| compound | system | theory | remark | A<sub>iso</sub>(25Mg) of the atom with the highest spin population, q = -1 [MHz] |
|---|---|---|---|---|
| Mg substituted for the threefold-coordinated Al of a dangling bond backed by three N, near the interface of Si<sub>3</sub>N<sub>4</sub> with the polar faces of Al<sub>0.25</sub>Ga<sub>0.75</sub>N | 0.7 Å deep in Al<sub>0.25</sub>Ga<sub>0.75</sub>N, measured from interface 1, its cation face (0001) adjoining Si<sub>3</sub>N<sub>4</sub> | HSE06 hybrid DFT | one site in one model; this method missed its lab check | -49.7 |